surface obtained by adding 3.5 F atoms per nm² to bare W(110), recoil ejection of WF from the surface, collective kick of the WF unit (shared ligands in) along the surface normal, outward, 10 W–W and 1 F–W bonds to the surface, W at −1.57 Å relative to the highest atom, 0.85 nm² cell, 0 K, one 11.69 eV trajectory
functional: r²SCAN molecular dynamics
kinetic energy of the WF along the normal (at 177.03 fs): 0.91 eV
kinetic energy of the WF along the normal (at 239.14 fs): 0.55 eV